Simulation summary

Compound & System & Functional & Remark & log k upper limit (base 10, k in s⁻¹) for total one-step unimolecular decomposition at 100 °C & log k upper limit (base 10, k in s⁻¹) for total one-step unimolecular decomposition at 200 °C & log k upper limit (base 10, k in s⁻¹) for total one-step unimolecular decomposition at 300 °C & log k upper limit (base 10, k in s⁻¹) for total one-step unimolecular decomposition at 400 °C & Lower-limit temperature for total one-step unimolecular decomposition at 0.01 s⁻¹ [°C] \\
\hline
gaseous RhF5 & 10 Pa diluted in 100 Pa N2 & unimolecular rate theory on CCSD(T)//PBE0-D3(BJ) & the same calculation in ωB97M-V missed its lab check on main-group rates; a large T1 diagnostic & -3.3 & 0.0 & 2.0 & 3.3 & 135 \\